DFT results

Ta3CuAu2Zn6 (space group Cmmm) by HSE06 -> theoretical band gap 0.00 eV
Hf4C3N (space group P4/mmm) by HSE06 -> theoretical band gap 0.00 eV
Lu2Au2In (space group P4/mbm), (100) surface, 7.7 Å film by HSE06 -> theoretical band gap 0.00 eV
Pd<sub>2</sub>Sc<sub>2</sub>Ge<sub>3</sub> (space group No. 63) by r2SCAN -> theoretical band gap 0.00 eV
Ir<sub>5</sub>V(100) slab (space group No. 65), d<sub>slab</sub> = 7.6 Å by HSE06 -> theoretical band gap 0.00 eV
ZnPt<sub>2</sub>Si<sub>2</sub>(110) slab (space group No. 12), d<sub>slab</sub> = 12.4 Å by HSE06 -> theoretical band gap 0.00 eV
In<sub>2</sub>Mg<sub>4</sub>N (space group No. 141) by HSE06 -> theoretical band gap 0.00 eV
AlMo<sub>2</sub>(10-11) slab (space group No. 164), d<sub>slab</sub> = 6.6 Å by HSE06 -> theoretical band gap 0.00 eV